DFT results

Compound; Space group; System; Theory; Remark; Work function φ [eV]; experiment
InCu2Sb(11-20) slab; P-6m2; 10.5 Å slab; r2SCAN+rVV10; -; 4.64; -
AuAg2; P-3m1; (10-11) surface, 7.2 Å film; PBE; -; 4.77; -
FeNiGeSi(100) slab; P2_1; 9.1 Å slab; PBE; doubtful; 4.49; -
β-Nb2N; P-31m; (10-10) surface, 13.7 Å film; revPBE; -; 3.22; -
TaW; Cmmm; (100) surface, 9.7 Å film; PBE; -; 4.00; -
SnGeS4; -; Al substituting for Ge in a sheet, 25% Al; PBEsol; -; 6.64; -
Ni2GeSi; Pmm2; (110) surface, 6.9 Å film; PBE; -; 4.69; -
MoGeSi; I4mm; (100) surface, 11.5 Å film; r²SCAN; -; 4.75; -
SbVN2Cl2; R3m; isolated sheet, layer count 1; vdW-DF-C09; doubtful; 5.63; -
FePt; -; (110)-cut slab, approximately 8 Å thick, with Ni on the outermost Fe sites; PBEsol; -; 5.16; -
W3Ge2Si4; C2/m; (001) surface, 13.7 Å film; PBEsol; -; 4.46; -
ZrTaIr2Si2(100) slab; Pmn2_1; 7.8 Å slab; PBE; -; 4.53; -
B2NP(11-20) slab; R3m; 13.0 Å slab; PBEsol; -; 4.65; -
C; -; substitutional B in a sheet, 3.12% B doping; r²SCAN; doubtful; 5.08; -
W3Mo; Cmmm; (010) surface, 4.5 Å film; r2SCAN+SOC; -; 4.61; -
B1 PbTe(110) slab; -; 7.0 Å slab; PBE; -; 4.45; PbTe (cubic, Fm-3m): work function = 5 eV (298 K)
PtZnAl4; -; (100)-cut slab, approximately 9 Å thick, with Tl on the outermost Al sites; RPBE; -; 3.79; -
NiFe(11-20) slab; R-3m; 6.2 Å slab; PBEsol; -; 4.36; -
MnP-type NiSi; Pnma; (100) surface, 7.7 Å film; WC; -; 4.73; NiSi (Pnma): work function = 4.82 eV
NbSSe; P6_3mc; isolated sheet, number of layers: 3; PBE+D3(BJ); doubtful; 5.63; -
rutile RuO2(001) slab; -; 15.5 Å slab; r²SCAN; -; 4.43; RuO2 (P42/mnm): work function = 4.8 eV
Zr3Cd; -; (111)-cut slab, approximately 8 Å thick, with Mg on the outermost Cd sites; PBEsol; -; 4.13; -
Li2CdSiGe2; R3m; (11-20) surface, 6.5 Å film; PBE; -; 3.98; -
MoCo2B4; -; (001)-cut slab, approximately 12 Å thick, with Ni on the outermost Co sites; LDA; -; 5.34; -
GeSb2Te4; -; neutral Sb on the Ge site in a sheet, calculated in a cell of 28 atoms; BLYP; doubtful; 3.60; -
ZrVAs2Cl2; Pm; isolated sheet, layer count 1; LDA; doubtful; 5.17; -
ordered Mo0.25W0.75Te2; -; isolated sheet; rSCAN; -; 4.61; -
L12 Ag3In(111) slab; -; 9.8 Å slab; r2SCAN+SOC; -; 4.40; -
ordered Cd0.25Zn0.75S(010) slab; Amm2; 4.7 Å slab; LDA; -; 5.17; -
Al; -; (0001)-cut slab, approximately 12 Å thick, with Fe on the outermost Al sites; PBE; -; 4.78; -
Ti2O; -; (10-11)-cut slab, approximately 11 Å thick, with Ni on the outermost Ti sites; HSE06; doubtful: this k-mesh is coarse for a metal; 4.28; -
white tin (Sn); -; (100)-oriented surface, 8.9 Å slab; PBEsol; -; 4.21; work function = 4.4 eV ((100) face)